Computed values

Calculations on Ti<sub>2</sub>ZrMoC<sub>4</sub> (titanium zirconium molybdenum carbide) [C2/m, monoclinic] with PBE yield a density of electronic states g(E) within roughly 0.2 eV on either side of the Fermi level of 0.348 states/eV per atom.
Calculations on SnMoTe4 [P3m1] with r2SCAN+rVV10 yield a density of electronic states g(E) within roughly 0.2 eV on either side of the Fermi level of 0.558 states/eV per atom.